Simulation summary

Formula & Space group & System & Functional & Mean distance to the nearest neighbour [Å] & Distance between the film's outermost nuclei [Å] & Shortest distance between two atoms [Å] \\
\hline
Tl2WCl6(110) slab & #225 & 7.1 Å film & DFT-PBE & 2.577 & 6.659 & 2.357 \\